Compound; System; Method; Remark; Result
NH₃ + Zn(OH)(OZn(OH)(H₂O)₂)(H₂O)₂ → Zn(OH)(NH₂)(H₂O)₂ + Zn(OH)₂(H₂O)₂ in aqueous solution; undissociated molecules at 1 mol/L in pure water, no explicit solvent; r²SCAN-D4/SMD//B3LYP-D4; checked against only a few measurements; ΔG_rxn at 25 °C 33.0 kJ mol⁻¹
the aqueous reaction HF + SiF3(N(SiH3)2) → SiF4 + SiH3(NHSiH3); undissociated molecules at 1 mol/L in pure water, no explicit solvent; ωB97M-V/C-PCM//B3LYP-D4; checked against only a few measurements; ΔG_rxn at 25 °C -51.4 kJ mol⁻¹
the aqueous reaction HF + Si(OH)3(OGa(OH)2(H2O)) → Si(OH)4 + GaF(OH)2(H2O); undissociated molecules at 1 mol/L in pure water, no explicit solvent; DLPNO-CCSD(T)/CBS//B3LYP-D4 plus ωB97M-V/SMD solvation; "checked against only a few measurements; the continuum hydrates HF too weakly"; ΔG_rxn at 25 °C -27.5 kJ mol⁻¹
conversion of Si(OH)(CH₃)₂(OSiH₃) and H₃PO₄ to Si(OH)(CH₃)₂(OP(O)(OH)₂) and SiH₃(OH) in aqueous medium; undissociated molecules at 1 mol/L in pure water, no explicit solvent; DLPNO-CCSD(T)/CBS//B3LYP-D4 plus ωB97M-V/SMD solvation; checked against only a few measurements; ΔG_rxn at 25 °C 5.8 kJ mol⁻¹
reaction in water with H₂O₂ and Ge(OH)₃(NHGe(OH)₃) as reactants and Ge(OH)₃(OOH) and Ge(OH)₃(NH₂) as products; undissociated molecules at 1 mol/L in pure water, no explicit solvent; DLPNO-CCSD(T)/CBS//B3LYP-D4 plus ωB97M-V/SMD solvation; checked against only a few measurements; ΔG_rxn at 25 °C -1.1 kJ mol⁻¹
the aqueous reaction H2O2 + GeF3(OSiH3) → GeF3(OOH) + SiH3(OH); undissociated molecules at 1 mol/L in pure water, no explicit solvent; ωB97M-V/SMD//B3LYP-D4; checked against only a few measurements; "ΔG_rxn at 25 °C 28.3 kJ mol⁻¹; reaction energy (electronic, no ZPE or thermal corrections) 29.9 kJ mol⁻¹"
H₂O + SiH₂(OH)(SiH₂SiH₃) reaction yielding SiH₂(OH)₂ + Si₂H₆ in water; undissociated molecules at 1 mol/L in pure water, no explicit solvent; PBE0-D3(BJ)/SMD//B3LYP-D4; checked against only a few measurements; ΔG_rxn at 25 °C -93.4 kJ mol⁻¹
the aqueous reaction H2O + V(O)(OH)2(OV(O)(OH)2) → V(O)(OH)3 + V(O)(OH)3; undissociated molecules at 1 mol/L in pure water, no explicit solvent; r²SCAN-D4/SMD//B3LYP-D4; checked against only a few measurements; ΔG_rxn at 25 °C 6.1 kJ mol⁻¹